gaseous Te(vinyl)⁻ (anion of: vinyltellurium) was studied in ωB97M-V//ωB97X-D3(BJ), where its spin multiplicity of the ground state equals 1.
gaseous CoHF2⁻ (anion of: difluorohydridocobalt) was studied in ωB97M-V//ωB97X-D3(BJ), where its spin multiplicity of the ground state equals 4.
Within ωB97M-V//ωB97X-D3(BJ), gaseous Hf(OiPr)2⁻ (anion of: diisopropoxohafnium) is found to have a spin multiplicity of the ground state of 2.
gaseous IrO2(OH)⁻ (anion of: hydroxodioxoiridium) was studied in ωB97M-V//ωB97X-D3(BJ), where its spin multiplicity of the ground state equals 2.
Within ωB97M-V//ωB97X-D3(BJ), gaseous BaBr⁻ (anion of: barium monobromide) is found to have a spin multiplicity of the ground state of 1.
Within ωB97M-V//ωB97X-D3(BJ), gaseous InMe(SiMe3)⁺ (cation of: methyl(trimethylsilyl)indium) is found to have a spin multiplicity of the ground state of 1.
Within ωB97M-V//ωB97X-D3(BJ), gaseous Ti(C5Me5) (name: (pentamethylcyclopentadienyl)titanium) (remark: a ground state's spin is unsure) is found to have a spin multiplicity of the ground state of 4.
gaseous MgBr was studied in ωB97M-V//PBE0-D3(BJ), where its ground-state spin multiplicity equals 2.
Within ωB97M-V//PBE0-D3(BJ), gaseous MoOBr2 is found to have a ground-state spin multiplicity of 3.
Within ωB97M-V//ωB97X-D3(BJ), gaseous Ta(OH)2⁺ (cation of: dihydroxotantalum) (remark: a ground state's spin is unsure) is found to have a spin multiplicity of the ground state of 3.
gaseous FeF3 was studied in ωB97M-V//PBE0-D3(BJ), where its ground-state spin multiplicity equals 6.
Within ωB97M-V//ωB97X-D3(BJ), gaseous Ge(NMe2)⁻ (anion of: (dimethylamido)germanium) (remark: a ground state's spin is unsure) is found to have a spin multiplicity of the ground state of 3.
gaseous Mo(NH2)4⁻ (anion of: tetraamidomolybdenum) was studied in ωB97M-V//ωB97X-D3(BJ) (remark: a ground state's spin is unsure), where its spin multiplicity of the ground state equals 2.
Within ωB97M-V//ωB97X-D3(BJ), gaseous MoCl(OEt) (name: chloro(ethoxo)molybdenum) is found to have a spin multiplicity of the ground state of 5.
gaseous Mo(OOH)Cl4 was studied in ωB97M-V//ωB97X-D3(BJ), where its ground-state spin multiplicity equals 2.
gaseous Ru(dmbd)(CO)⁻ (anion of: carbonyl(2,3-dimethylbutadiene)ruthenium) was studied in ωB97M-V//ωB97X-D3(BJ), where its spin multiplicity of the ground state equals 2.
gaseous MnOF2⁻ (anion of: difluorooxomanganese) was studied in ωB97M-V//ωB97X-D3(BJ), where its spin multiplicity of the ground state equals 5.
Within ωB97M-V//ωB97X-D3(BJ), gaseous MnI(CO)5⁻ (anion of: pentacarbonyliodomanganese) is found to have a spin multiplicity of the ground state of 2.
gaseous WS2 (name: tungsten disulfide) was studied in ωB97M-V//ωB97X-D3(BJ) (remark: a ground state's spin is unsure), where its spin multiplicity of the ground state equals 3.
Within ωB97M-V//ωB97X-D3(BJ), gaseous CoBr2⁺ (cation of: cobalt dibromide) (remark: a ground state's spin is unsure) is found to have a spin multiplicity of the ground state of 5.
gaseous CH2FO⁺ (rearranged, cation of: fluoromethoxy radical) was studied in ωB97M-V//ωB97X-D3(BJ), where its spin multiplicity of the ground state equals 1.
Within ωB97M-V//ωB97X-D3(BJ), gaseous GaMe(NEt2)⁺ (cation of: (diethylamido)(methyl)gallium) is found to have a spin multiplicity of the ground state of 1.
gaseous RhHCl4 was studied in ωB97M-V//ωB97X-D3(BJ) (remark: a species has a lower, rearranged form), where its ground-state spin multiplicity equals 3.
gaseous Rh(hfac)(CO)2 (hfac: hexafluoroacetylacetonate) was studied in ωB97M-V//PBE0-D3(BJ), where its ground-state spin multiplicity equals 1.
Within ωB97M-V//ωB97X-D3(BJ), gaseous MoH2(CH3)Cp is found to have a ground-state spin multiplicity of 1.
Within ωB97M-V//ωB97X-D3(BJ), gaseous Ni(acac)2 (acac: acetylacetonate) (remark: a ground state's spin is unsure) is found to have a ground-state spin multiplicity of 3.
gaseous Te(iPr)⁻ (anion of: isopropyltellurium) was studied in ωB97M-V//ωB97X-D3(BJ), where its spin multiplicity of the ground state equals 1.
gaseous CoCp⁺ (cation of: (cyclopentadienyl)cobalt) was studied in ωB97M-V//ωB97X-D3(BJ), where its spin multiplicity of the ground state equals 4.
Within ωB97M-V//ωB97X-D3(BJ), gaseous WCp(CO)(NO) (name: carbonyl(cyclopentadienyl)(nitrosyl)tungsten) (remark: a ground state's spin is unsure) is found to have a spin multiplicity of the ground state of 1.
Within ωB97M-V//ωB97X-D3(BJ), gaseous RhCl2(OH) (name: dichloro(hydroxo)rhodium) (remark: a ground state's spin is unsure) is found to have a spin multiplicity of the ground state of 1.
Within ωB97M-V//ωB97X-D3(BJ), gaseous Mo(allyl)(CO) (name: (allyl)(carbonyl)molybdenum) (remark: a ground state's spin is unsure) is found to have a spin multiplicity of the ground state of 2.
gaseous P(OH) was studied in ωB97M-V//PBE0-D3(BJ), where its ground-state spin multiplicity equals 3.